DFT results

Q: What does a collision-limit estimate on ωB97M-V//PBE0-D3(BJ) give for the gas-phase reaction Mg(acac)2(NH2Me) → Mg(acac)2 + MeNH2 (acac: acetylacetonato) (remark: not checked against measurements)?
A: The maximum possible log10 k∞ at 200 °C, k∞ in s⁻¹ is 10.6, the maximum possible log10 k∞ at 300 °C, k∞ in s⁻¹ is 11.8 and the maximum possible log10 k∞ at 400 °C, k∞ in s⁻¹ is 12.7.

Task: estimate the ωB97M-V//ωB97X-D3(BJ) result for the H-loss channel forming GeBr3⁻ in DEA to gaseous GeHBr3 (remark: not checked against measurements).
Answer: thermodynamic threshold (T = 0 K) -0.74 eV

Task: estimate the PBEsol + Landauer transport result for O at the (11-24)[1-100] symmetric tilt grain boundary in hcp Ru (interstitial solute, areal density 1.55 nm⁻²) (remark: the same calculation in r2SCAN missed its lab check on pure metals' clean boundaries; may not be converged).
Answer: ΔRA relative to the clean boundary -0.079 fΩ m², area-specific resistance 0.662 fΩ m², 1 − T̄ (T̄ = mean electron transmission probability) 53.8 % and G/A (Landauer) 0.8121 ×10¹⁵ S/m²

Q: What does PBEsol on HSE06 geometries give for a N interstitial defect (N_i) in ordered Hf0.5Zr0.5O2 (space group Pc, no. 7) (polar orthorhombic phase, Hf and Zr in alternate (001) planes, charge -2, spin 1/2, about C1 symmetry, nucleus: Zr with 7 O at 2.08 to 2.49 Å and 1 N at 2.27 Å, 2.27 Å from the atom with the most spin) (remark: this charge is never the stable one)?
A: The quadrupolar coupling constant of ⁹¹Zr is -30.5 MHz and the integrated spin magnetization in the atom's Voronoi volume is 0.004 electrons.

Q: What does B2GP-PLYP-D3(BJ)//ωB97X-D3(BJ) give for the gas-phase dissociative ionization e⁻ + GeMe2(CF3) → GeMe(CF3) + CH3⁺ + 2 e⁻ (remark: not checked against measurements)?
A: The thermodynamic threshold (T = 0 K) is 11.82 eV.

Task: estimate the HSE result for defect complex of an oxygen vacancy and an added nitrogen atom near the a-HfO2/a-InGaZn4O7 heterointerface (6.7 Å from interface 1 on the amorphous InGaZn4O7 side) (remark: one site in one model; shallow levels aren't counted; includes a wider rearrangement of the stack).
Answer: q(EF = E_VBM), a-InGaZn4O7 3 e and stable charge q with the Fermi energy at the amorphous InGaZn4O7 conduction-band edge -1 e

Task: estimate the r2SCAN+rVV10 result for Li adatom on free-standing monolayer InSe.
Answer: preferred charge state when the Fermi level lies at the middle of the band gap 1 e

Q: What does ωB97M-V/C-PCM//B3LYP-D4 give for the reaction of NH3 with Ge(OH)3(OSiH3) in water to give SiH3(OH) and Ge(OH)3(NH2) (1 M in pure H2O, no dissociation, no explicit solvent waters) (remark: checked against only a few measurements)?
A: The ΔG_rxn at 25 °C is 28.3 kJ mol⁻¹.

Task: estimate the r2SCAN+rVV10 result for the etch step CHF3(g) → CF2 (near the surface, with no covalent bond to it) + F (on 1 Hf) + H (on 1 O) (CHF3 breaking its C-F bond) on clean surface of amorphous HfO2 (1.19 nm² supercell) (remark: one patch of a glass that a learned potential made).
Answer: Bader atomic charge of the reacting oxygen atom in the transition-state structure -1.34 e, Bader atomic charge of the reacting hafnium atom in the transition-state structure 2.75 e, Bader atomic charge of the reacting carbon atom in the transition-state structure 1.46 e and Bader atomic charge of the reacting fluorine atom in the transition-state structure -0.68 e

Q: What does r2SCAN-D4//ωB97X-D3(BJ) give for the gas-phase dissociative electron attachment e⁻ + MoCl2I → MoCl2 + I⁻ (remark: not checked against measurements)?
A: The thermodynamic threshold (T = 0 K) is -0.28 eV.

Task: estimate the r2SCAN-D4/SMD//B3LYP-D4 result for the aqueous cleavage of the Ge-Si bond of Ge(SiH3)(OH)2-SiH3 (a cluster model of SiGe) by F⁻ (3 further explicit waters, etchant at 1 mol/L, an alternative to the lowest path found, direct path with no adduct) (remark: this method missed its lab check; ωB97M-V's barriers for Ge and SiGe are far above those from measured etch rates).
Answer: Gibbs free energy barrier at 25 °C (largest rise from the reactants or any preceding minimum) 117.6 kJ mol⁻¹

Task: estimate the RPBE//r2SCAN+rVV10 result for the reaction MoO2Cl* → MoO2* + Cl* (further dissociation; following MoO2Cl2 → MoO2Cl* + Cl*; the grafted Mo is bonded to one N and one Ti of the surface) on bare TiN(100) (1.16 nm² cell) (remark: not checked against measurements; other bonds change too).
Answer: net energy change on reaction, ΔE 0.90 eV